First-principles data

Q: What does HSE give for an O vacancy with 2 N in place of 2 O beside it near the interface of amorphous HfO$_2$ on amorphous In$_2$O$_3$ (2.0 Å deep in a-HfO$_2$, measured from interface 1) (remark: one site in one model; shallow levels aren't counted; a nearby site is lower; a lower state of another sort isn't counted; includes a wider rearrangement of the stack)?
A: The stable charge state at the VBM of amorphous In$_2$O$_3$ is 4 e and the stable charge state with the Fermi level at the conduction band minimum of a-In$_2$O$_3$ is 2 e.